DFT results

r²SCAN+D4+SOC gives rhombohedral Ag5In intermetallic in No. 155 an average DOS within approximately ±0.4 eV of the Fermi level of 0.253 states/eV per atom.
OFR2 predicts that Hf substituting for Ta in TiTa2 in I4/mmm (1 in 18) has an average DOS within approximately ±0.4 eV of the Fermi level of 1.566 states/eV per atom.